Compound & Space group & Case & Theory & Remark & Result \\
\hline
Ag2IrBr6 & R-3 & - & HISS & - & density of states within about 0.2 eV of the Fermi level 0.826 states/eV per atom \\
MoCo3Si2 & P4/mmm & on the lattice of MoRu3Si2 & GGA-PBEsol & - & density of states within about 0.2 eV of the Fermi level 0.647 states/eV per atom; spin polarisation near the Fermi level 29.03 %; shear modulus (Hill average) 49.72 GPa; Young's modulus (Hill average) 129.5 GPa; elastic constant C11 170.5 GPa; elastic constant C12 71.26 GPa \\
In5NSb4 & Cmmm & - & GGA-PBEsol & - & density of states within about 0.2 eV of the Fermi level 0.466 states/eV per atom \\
CaAu4Sb2 & R-3m & - & HSE06 & - & density of states within about 0.2 eV of the Fermi level 0.151 states/eV per atom \\
La2AsBr2 & P-3m1 & - & SG4 & - & density of states within about 0.2 eV of the Fermi level 0.363 states/eV per atom \\
Mn2Rh3Bi & P-3m1 & - & TM & - & density of states within about 0.2 eV of the Fermi level 0.470 states/eV per atom; spin polarisation near the Fermi level 18.70 %; largest spin moment on one atom 3.849 μB \\
YRu & Pm-3m & - & WC & - & density of states within about 0.2 eV of the Fermi level 0.889 states/eV per atom; mean Fermi velocity 5.456 10⁵ m/s \\
Ti2AlO & P63/mmc & - & GAM & - & density of states within about 0.2 eV of the Fermi level 0.677 states/eV per atom \\
UIrGa5 & P4/mmm & +1.5% uniaxial strain along [100], other dimensions held & TM & - & density of states within about 0.2 eV of the Fermi level 0.516 states/eV per atom \\
PdPt2AsTe & P21/m & - & GGA-PBEsol & - & density of states within about 0.2 eV of the Fermi level 0.487 states/eV per atom \\
CrB & Cmcm & +4.5% shear strain between [001] and [100] & optB88-vdW & - & density of states within about 0.2 eV of the Fermi level 0.659 states/eV per atom; mean Fermi velocity 3.401 10⁵ m/s \\
WAu5 & Cmmm & - & GGA-PBEsol & - & density of states within about 0.2 eV of the Fermi level 0.807 states/eV per atom \\
BaIr2B2 & I4/mmm & - & LDA & - & density of states within about 0.2 eV of the Fermi level 0.241 states/eV per atom \\
Hf3Pd5 & P4/mmm & - & r²SCAN & - & density of states within about 0.2 eV of the Fermi level 0.467 states/eV per atom; shear modulus (Hill average) 57.81 GPa; Young's modulus (Hill average) 156.1 GPa; elastic constant C11 226.1 GPa; elastic constant C12 168.5 GPa; elastic constant C13 125.5 GPa \\
Pu2Fe & P-62m & - & rVV10 & doubtful & density of states within about 0.2 eV of the Fermi level 3.211 states/eV per atom; spin polarisation near the Fermi level 70.34 %; largest spin moment on one atom 4.804 μB \\
Y4FeRuCo2 & Pm & +0.75% biaxial strain in the (010) plane & GGA-PBEsol & - & density of states within about 0.2 eV of the Fermi level 0.988 states/eV per atom; spin polarisation near the Fermi level -32.94 %; largest spin moment on one atom 1.306 μB; energy relative to the unstrained cell 0.951 meV/atom; mean in-plane stress, positive in tension 0.962 GPa \\